{"formula": "PtIrCeSi2", "sg": "P4/nmm", "xc": "r2SCAN", "mean Bader charge (Ce) [e]": 1.63, "mean Bader charge (Ir) [e]": -1.40, "mean Bader charge (Pt) [e]": -2.07, "mean Bader charge (Si) [e]": 0.92}
{"formula": "Li2CdPb", "sg": "Fm-3m", "xc": "r2SCAN", "interband ε2 (0.5 eV)": 29, "interband ε2 (0.75 eV)": 3.8, "interband ε2 (1 eV)": 2.7, "interband ε2 (1.25 eV)": 19, "interband ε2 (1.5 eV)": 37, "interband ε2 (2 eV)": 26}